Calculated properties

[transition-state theory with Eckart tunneling on r²SCAN-D4//ωB97X-D3(BJ)] the gas-phase protolysis Ni(CH2CHCH2)Cp + N2H4 → Ni(CH2CHCH2)(NH2NH) + CpH (remark: the same calculation in ωB97M-V missed its lab check on rates): log10 of the bimolecular rate constant in cm³/(molecule·s) at 100 °C (high-pressure limit) = -26.5, log10 of the bimolecular rate constant in cm³/(molecule·s) at 200 °C (high-pressure limit) = -23.9, log10 of the bimolecular rate constant in cm³/(molecule·s) at 300 °C (high-pressure limit) = -22.2, log10 of the bimolecular rate constant in cm³/(molecule·s) at 400 °C (high-pressure limit) = -20.9
[transition-state theory with Eckart tunneling on CCSD(T)//ωB97X-D3(BJ)] gas-phase oxidative addition of HCl to Pt(CH₃)₂(CO)₂ to form PtH(CH₃)₂Cl(CO)₂ (remark: the same calculation in ωB97M-V missed its lab check on rates; may be far slower at low pressure; its basis overbinds saddles with such heavy atoms, so the barrier is probably too low): log10 of the bimolecular rate constant in cm³/(molecule·s) at 100 °C (high-pressure limit) = -36.2, log10 of the bimolecular rate constant in cm³/(molecule·s) at 200 °C (high-pressure limit) = -31.3, log10 of the bimolecular rate constant in cm³/(molecule·s) at 300 °C (high-pressure limit) = -28.1, log10 of the bimolecular rate constant in cm³/(molecule·s) at 400 °C (high-pressure limit) = -25.9